First-principles data

| Formula | Space group | System | Theory | Remark | Result |
|---|---|---|---|---|---|
| near-interface Si-N bond (regular, non-defective) in Si3N4 on polar-face Al0.25Ga0.75N | - | 1.1 Å into the amorphous Si3N4 from interface 2, the N face, (000-1), of Al0.25Ga0.75N against Si3N4, total charge 0, reaction: Si-N + H2 → Si-H + H-N | r2SCAN + harmonic transition-state theory | one path at one site in one model; the bonds that change differ from those named; only H's modes are counted; no tunnelling; not checked against measurements | forward-rate isotope ratio, H over D, at T = 125 °C 1.1; forward-rate isotope ratio, H over D, at T = 400 °C 1.4; factor by which the reverse reaction is faster with hydrogen than with deuterium at 125 °C 2.3; factor by which the reverse reaction is faster with hydrogen than with deuterium at 400 °C 1.7 |
| amorphous Al2O3 on β-Ga2O3(-201) | - | O atom (bonded to 1 H at 0.99 Å and 2 Al at 1.79 to 1.83 Å; bonded to the added H; 3.7 Å into the amorphous Al2O3 from the interface) at interstitial H (charge +1; 4.5 Å into the amorphous Al2O3 from the interface) in a stack | HSE06 ΔSCF | atoms' shifts narrowly missed their lab check; one small model of the interface; the glass has partly ordered; includes a wider rearrangement of the stack; includes this model's interface dipole | O 1s core-level binding-energy shift vs. the mean line in undefected β-Ga2O3 1.92 eV |
| ZrCp(NMe2)3 adsorbed on fluorinated bixbyite In2O3(111), with 3.4 bridging F per nm² | - | coverage 0.56 per nm², intact | r2SCAN+rVV10 | a bond of the surface opens | deformation energy of the substrate 1.39 eV; distortion energy of the adsorbate, E_dist,ads 1.79 eV; interaction energy between the distorted adsorbate and distorted surface -5.94 eV; nonlocal correlation contribution to the adsorption energy (dispersion) -1.02 eV |
| Cu substituting for Co at the coincidence interface of Si-terminated CoSi2(111) with bcc Ta(110) | - | one solute atom per 1.22 nm², matched at 5:8 surface cells, rotated by 24.7°, Ta strained by 0.5% and -1.5% | GGA-PBEsol | the same calculation in r2SCAN missed its lab check; an idealized interface, with no sites tried inside the Ta; the conductor would break within itself first | Rice-Wang change in work of separation per solute atom, solute on the CoSi2 fracture surface (negative if embrittling) -0.54 eV |
| amorphous gallium zinc oxide with an atomic Ga:Zn ratio of 2:1 | - | O atom (bonded to 1 Ga and 2 Zn at 1.82 to 2.03 Å), defect-free, quenched sample 6 | LAK on r2SCAN geometries | such values missed their lab check; a learned potential made the glass | nuclear quadrupole coupling constant C_Q of ¹⁷O 4.94 MHz |
| Ni on W's site beside an adatom of H in free-standing monolayer 2H-WSe2 | - | - | r2SCAN+rVV10 | not checked against measurements | binding energy E_b (neutral defects, isolated defects minus complex) 2.13 eV |
| Si3H8* → SiH3SiHSiH3* + H* on a RuSi(110) slab (CsCl type, Ru/Si-terminated) with a preadsorbed Cl coverage of 7.2 nm⁻² | - | 0.97 nm² cell | rev-vdW-DF2 | this method missed its lab check on clean surfaces' barriers; the barrier may be too high, as the path starts above the reactants' lowest state; the surface itself rearranges; the clean surface was searched harder than the layer | coverage-induced shift of the transition-state energy from its clean-surface value, both relative to the gas phase 1.95 eV |
| gallium mononitride | - | Ga vacancy complexed with Ga-site Fe, net spin 3 μB at charge +1 and 2 μB at charge 0 | r²SCAN | the spin is unsure; may be a broken-symmetry spin state; such values missed their lab check | Franck–Condon energy E_FC in final charge state +1, from the ground-state geometry of initial charge state 0 0.30 eV; electron–phonon coupling strength (Huang–Rhys factor) in charge state +1, from the geometry of charge state 0 6.8; effective phonon frequency ħΩ for charge state +1 in the +1/0 configuration coordinate diagram 30 meV; Franck–Condon energy E_FC in final charge state 0, from the ground-state geometry of initial charge state +1 0.30 eV; electron–phonon coupling strength (Huang–Rhys factor) in charge state 0, from the geometry of charge state +1 6.9; effective phonon frequency ħΩ for charge state 0 in the +1/0 configuration coordinate diagram 30 meV |
| tetragonal tungsten silicide | I4/mmm | freestanding [100]-oriented nanowire, 2.04 nm in diameter,, 78 atoms per repeat, as W26Si52, 300 K, current along the wire | PBEsol on rescaled r2SCAN geometries | not checked against measurements; functionals differ widely on its moments; its moments gain little, and may vanish with more k-points | conductance in the ballistic limit (Fermi energy shifted by -0.2 eV) 16.0 G₀; conductance in the ballistic limit (Fermi energy shifted by -0.1 eV) 15.3 G₀; conductance in the ballistic limit (Fermi energy shifted by +0.1 eV) 12.4 G₀; conductance in the ballistic limit (Fermi energy shifted by +0.2 eV) 11.2 G₀ |
| solid Cu(C14H20O2)2 (C14H20O2 has SMILES CC(C)(C)C1=CC=C(C(C)(C)C)C(=O)C1=O) | - | molecular crystal, space group P21/c, 2 formula units per primitive cell | rev-vdW-DF2 | - | average Cu–O bond length 1.913 Å; min. intermol. C-H dist. 2.75 Å; min. intermol. O-H dist. 2.48 Å; shortest intermolecular hydrogen–hydrogen contact distance 2.22 Å; min. intermol. Cu-C dist. 3.50 Å |
| insertion Al(CH3)2Cl(g) + GeH2(g) → Al(GeH2Cl)(CH3)2(g) | - | - | ωB97X-D3(BJ) | the bond is only partly broken in the product | q_Hirshfeld(Al) in the product 0.41 e; q_Hirshfeld(Ge) in the product 0.17 e |
| In-Ga-Zn oxide (amorphous, 3:1:1 metal atomic ratio) | - | O atom (bonded to 3 In at 2.00 to 2.07 Å), defect-free, quenched sample 7 | LAK on r2SCAN geometries | such values missed their lab check; a learned potential made the glass | nuclear quadrupole coupling constant C_Q of ¹⁷O 4.71 MHz |
| α-aluminum(III) oxide | - | Al-site Y complexed with O-site C, charge +1, spin 1/2, about C1 symmetry, nucleus: Y with 6 O at 2.06 to 3.06 Å and 1 C at 2.49 Å, part of the defect, 2.49 Å from the atom with the most spin | HSE | a lower, rearranged state exists; the isotropic part lacks core polarization | A_iso(⁸⁹Y) -23.0 MHz; A_dip(⁸⁹Y) (A∥ = A_iso + 2A_dip) -4.64 MHz |
| loss of CO from adsorbed Rh(acac)(CO)2, giving Rh(acac)(CO)* and CO*, on Rh(100) | - | acac: acetylacetonate | optB88-vdW//rev-vdW-DF2 | the same calculation in rev-vdW-DF2 missed its lab check | activation energy from the adsorbed reactant 0.22 eV; saddle-point energy with respect to the gaseous reactant -3.78 eV |
| rutile-structured GeO2 (110) surface without adsorbates | - | etch step *GeCl2 + HCl(g) → *GeCl2-Cl + H (on 1 O) (HCl splitting its H-Cl bond; once the site has reacted with 2 HCl), 1.07 nm² cell | r2SCAN+rVV10 | sensitive to the slab's thickness | ΔZPE‡ (relative to the adsorbed state) -0.06 eV; ΔE_ZPE of the transition state vs. separated reactants 0.00 eV; zero-point vibrational energy (ZPVE) correction to the pre-reaction adsorption energy 0.05 eV |
| underdense amorphous InGaZnO4 of density 5.24 g/cm³ | - | In atom (neighbours O at 2.11, 2.12 and 2.20 Å; nearest metal Zn at 2.98 Å; 2.15 Å from the defect) with the most spin in its sphere at an O vacancy holding one H (charge 0; as H on metal; the missing O was bonded to 1 In and 2 Zn; nearest metals Zn at 1.6 Å, Zn at 2.0 Å, In at 2.1 Å, Zn at 3.8 Å and In at 4.0 Å) | HSE06 on r2SCAN geometries | not checked against measurements; a learned potential made the glass; it may ionize in a larger cell; this method's Ga and In couplings were 30 to 70% too small in two measured radicals; the isotropic part lacks core polarization; this form is never the stable one in HSE06 | ¹¹⁵In isotropic hyperfine coupling constant 7178 MHz; smallest-magnitude eigenvalue of the In-115 hyperfine matrix 7109 MHz; intermediate-magnitude principal value of the ¹¹⁵In hyperfine tensor 7111 MHz; largest-magnitude principal value of the ¹¹⁵In hyperfine tensor 7315 MHz |
| monoclinic HfO2 | P21/c | C on O's site next to a vacancy of O, on the O site with 4 Hf neighbours at a mean 2.20 Å and the O site with 3 Hf neighbours at a mean 2.08 Å, net spin 0 μB at charge +2 and 1 μB at charge +1, in a metastable form at charge +2 | HSE06 + one-dimensional multiphonon theory | one charge is never the lowest (negative U); a lower electronic state was found; the carrier changes its orbital on the way; one vibration describes it poorly; the host also self-traps holes; such values missed their lab check badly, and real capture can be far faster | direct MPE hole capture cross section at 300 K (initial charge +1) 6.3e-20 cm²; direct MPE hole capture cross section at 150 K (initial charge +1) 5e-21 cm²; direct MPE hole capture cross section at 450 K (initial charge +1) 2.4e-19 cm²; hole trapping coefficient at 300 K via direct multiphonon emission, trap charge state +1 prior to capture 4.2e-13 cm³/s; thermal activation energy of σ_p near 300 K, hole capture by the defect in charge state +1 0.09 eV |
| W diffusion along the Mo Σ13(510)[001] symmetric tilt GB (bcc) | - | - | RPBE | the same calculation in r2SCAN missed its lab check; may depend on the cell's width | activation energy in the easiest direction minus the bulk value -1.77 eV; activation energy in the easiest direction minus the bulk value, plus the segregation energy -1.78 eV |
| interstitial H near the interface of amorphous Al2O3 on ZnO(11-20) | - | 0.8 Å into the ZnO from interface 1, bonded to 1 O at charge +1, bonded to 2 Zn at charge -1, Fermi level at the VBM of ZnO, against H2 molecules | HSE | one site in one model; not checked against measurements | E_f (q = 0) 2.80 eV; E_f (q = -1) 4.17 eV |
| clean (100)-oriented platinum surface | - | recoil ejection of Pt from the surface, kick along the outward normal to the Pt atom, which has 8 Pt-Pt bonds to the surface and is outermost, 1.23 nm² cell at 0 K | r2SCAN molecular dynamics | not checked against measurements | estimated outward kinetic energy of the ejected Pt atom after a recoil of 7.418 eV 0.30 eV; estimated outward kinetic energy of the ejected Pt atom after a recoil of 9.495 eV 2.51 eV |
| AlN | P63mc | recoiling Al atom, wurtzite structure, bonded to 4 N, 192-atom cell at 0 K, kicked about 3° off [000-1], 69° from pointing at a bonded neighbour, on a line that passes 0.2 Å from the N atom 3.1 Å ahead, one trajectory after a recoil of 106 eV | PBEsol on r2SCAN geometries | not checked against measurements | excess energy of the relaxed damaged cell over the undamaged cell 11.40 eV |
| amorphous In-Ga-Zn oxide (In:Ga:Zn = 5:1:6) | - | Zn atom (bonded to 4 O; 3.22 Å from the defect) at an O vacancy holding one H (charge +1; as H on metal; the missing O was bonded to 4 Zn; nearest metals Zn at 1.9 Å, Zn at 1.9 Å, Zn at 1.9 Å, Zn at 2.2 Å and Ga at 3.4 Å) | LAK on r2SCAN geometries | such values missed their lab check; a learned potential made the glass | zinc-67 quadrupolar coupling C_Q 23.1 MHz |
| lone Os ad-atom on Fe(100) | - | - | RPBE | - | place-exchange energy with a surface atom -0.447 eV |
| (001) SnF4 | - | reaction Sn* + 4 F* + Zn(C2H5)2(g) → Sn vacancy + SnF3(C2H5)(g) + ZnF(C2H5)(g) at a top Sn atom (originally bonded to 6 F), 1.65 nm² cell | r2SCAN+rVV10 | this method missed its lab check on which materials etch | overall ΔE per removed atom 3.55 eV |